Task: estimate the r2SCAN+rVV10 result for the reaction nPrCOOH → C4H7O2* + H* (by O-H scission, opening one of the surface's Si-O bonds; nPrCOOH = butanoic acid) on amorphous SiO2 surface with an OH density of 4.1 nm⁻² (1.45 nm² of surface per supercell) (remark: one patch of a glass that a learned potential made; the slab has a lower form).
Answer: Bader charge of the reacting Si atom at the transition state 3.37 e and Bader charge of the reacting H atom at the transition state 0.66 e